{"compound": "Cd3HgTe4", "space_group": "R3m", "system": "+2.25% uniaxial strain along [1-100], other dimensions held", "method": "HSE06", "calculated E_gap [eV]": 0.80, "experiment": "Cd0.75Hg0.25Te (alloy, F-43m): optical gap = 1.03 eV (film, electrodeposited, annealed at 300 C, optical absorption)"}
{"compound": "Rb₂MnI₅Br", "space_group": "I4mm, #107", "method": "HSE06", "D(E) averaged from about 0.2 eV below to about 0.2 eV above E_F [states/eV per atom]": 0.160, "spin polarization P close to the Fermi level [%]": 58.10, "maximum local spin moment [μB]": 3.933}
{"compound": "AgLiHgSiTe4", "space_group": "I-4", "method": "PBEsol+D3(BJ)", "frequency of the lowest Γ-point optical mode (negative values denote imaginary frequencies) [cm⁻¹]": 17.41}
{"compound": "Ti₃ZnAl₃Si₂", "space_group": "P6̄2m, #189", "method": "PET-OMat-S (machine-learned potential)", "formation energy from the elements [eV per atom]": -0.41}
{"compound": "In₃AlP₃As", "space_group": "Amm2, #38", "system": "(010)-plane biaxial strain: +2.4%, cell clamped out of plane", "method": "r²SCAN", "remark": "without LO-TO splitting", "highest phonon wavenumber at q = 0 (without LO–TO splitting) [cm⁻¹]": 377}
{"compound": "Ti₄NiCu", "space_group": "P4/mmm, #123", "method": "PBEsol", "room-temperature resistivity [uOhm cm]": 27.3}
{"compound": "Cd₄SeTe₃", "space_group": "Pm, #6", "method": "vdW-DF3-opt1", "calculated min. direct gap [eV]": 0.284}
{"compound": "TiWGeSi3", "space_group": "C2", "method": "r²SCAN", "λ_ep": 0.365, "electron mean free path at 300 K [nm]": 7.504}